{"compound": "cyclo[CH(SiH3)CHCHCHCH]/MoSi2(10-11) (hexagonal, Si termination)", "method": "optB88-vdW//rev-vdW-DF2", "remark": "the same calculation in rev-vdW-DF2 missed its lab check on binding energies", "ΔG_ads (harmonic approximation, 200 °C, 10 Pa) [eV]": 0.17, "ΔG_ads (harmonic approximation, 300 °C, 10 Pa) [eV]": 0.45, "ΔG_ads (harmonic approximation, 400 °C, 10 Pa) [eV]": 0.73}
{"compound": "Al-doped antipolar orthorhombic Pbca ZrO2 with 6.25% Al on the cation sites and 1.56% charge-compensating O vacancies on the O sites", "system": "clamped to the polar phase's (001) plane at +2% biaxial strain, in its own lowest orientation, one quasi-random Zr30Al2O63 cell", "method": "HSE06 on r2SCAN+rVV10 geometries", "remark": "not checked against measurements; the polar phase is strongly distorted", "highest occupied state relative to that of the polar Pca2_1 film (anion alignment) [eV]": 0.02, "E_CBM − E_CBM(polar Pca21 film), aligned at the anions [eV]": 0.16}
{"compound": "SiI3OH adspecies on the Si termination of Mo5Si3(110)", "method": "optB88-vdW//rev-vdW-DF2", "remark": "the same calculation in rev-vdW-DF2 missed its lab check", "adsorption energy E_ads (negative = bound) [eV]": -1.08, "formation energy referenced to gas-phase H2O, SiH4, HI and H2 [eV]": -3.98}
{"compound": "the reaction Ru(EtCp)2* → Ru(EtCp)* + (EtCp)* on Ru(0001) precovered with 7.5 O per nm²", "system": "1.59 nm² cell", "method": "RPBE//rev-vdW-DF2", "remark": "DFT didn't follow the whole path", "saddle-point energy with respect to the gaseous reactant [eV]": 2.49}